First-principles data

r2SCAN+rVV10 run on α-GaGeTe (0001) on cubic K2Se (111) finished: separation work = 0.178 J m⁻², shortest interatomic distance across the interface = 3.50 angstrom, interface dipole = 0.663 eV